First-principles data

| Formula | Symmetry | Functional | Result |
|---|---|---|---|
| K2SrUCl8 | P2/m | r2SCAN+U | electron DOS mass m_de 14 m0; 300 K effective density of conduction-band states N_C 1.3e+21 cm^-3; CB1–CB2 separation within the CBM spin channel 0.00 eV; energy offset to the CBM of the other spin channel 0.92 eV; density of states effective mass of holes 12 m0; N_v at 300 K 1e+21 cm^-3 |
| CsKHgS2 | Cmme | r2SCAN+rVV10 | K quadrupolar coupling constant C_Q (absolute value) 2.17 MHz; highest nuclear quadrupole resonance frequency of potassium 1.08 MHz; S-site V_zz 16.5 ×10²¹ V/m²; quadrupole asymmetry parameter for sulfur 0.05; S quadrupolar coupling constant C_Q (absolute value) 27.6 MHz; highest nuclear quadrupole resonance frequency of sulfur 13.8 MHz |
| K3Cr2VSe6 | C2/m | DFT-r2SCAN | saturation magnetic polarisation J_s 0.33 T |
| Ta2PtC | R-3m | DFT-r2SCAN | Bader partial charge averaged over Ta sites 1.62 e; Bader partial charge averaged over Pt sites -1.19 e; Bader partial charge averaged over C sites -2.05 e |
| MgZrCoRh | P4mm | DFT-r2SCAN | reflection dip wavelength λ_dip 410 nm; reflectance at the dip minimum 43 % |
| Mn2VO4(OH) | Pnma | r2SCAN+U | minimum oxygen–hydrogen bond distance d_min 0.97 Å; minimum vanadium–oxygen bond distance d_min 1.66 Å; minimum manganese–oxygen bond distance d_min 2.00 Å |
| MnTaWO6 | P42nm | r2SCAN+U | E_hull 28 meV atom⁻¹; calculated density 8.16 g cm⁻³ |
| CaCu3Ga4 | P4/mmm | DFT-r2SCAN | ΔH_f -0.24 eV atom⁻¹ |
| C7H5BrO2 | P21/c | r2SCAN+rVV10 | per-atom electron population of the occupied Br(4p) states 5.0; band center ε_4p − E_VBM of occupied Br states -1.86 eV |
| Y4CoSe2S | P2/m | DFT-r2SCAN | per-atom electron population of the occupied Y(4d) states 2.1; E_F-referenced center of mass of the occupied Y 4d partial DOS -2.98 eV; per-atom electron population of the occupied Co(3d) states 7.9; E_F-referenced center of mass of the occupied Co 3d partial DOS -2.03 eV; per-atom electron population of the occupied Se(4p) states 4.7; E_F-referenced center of mass of the occupied Se 4p partial DOS -4.51 eV |
| PuCl3 | P63/m | r2SCAN+U | magnetization M 1.25 μB per atom |
| La3AlGe | Fmmm | DFT-r2SCAN | avg. Im ε_inter for λ from 800 to 2500 nm 37 |